Calculated properties

Within RPBE//rev-vdW-DF2, the reaction H2* → 2 H* on Ru(0001) precovered with 1.3 cymene per nm² (1.59 nm² cell, cymene: p-cymene) (remark: not checked against measurements; an adsorbed state may be short-lived) is found to have a reaction energy (each species adsorbed separately) of -0.78 eV.

Within rev-vdW-DF2, scission of surface-bound CCCHCHCC into surface-bound CHCHCC and C2 on Mo(111) (remark: not checked against measurements) is found to have a reaction energy (each species adsorbed separately) of -0.01 eV.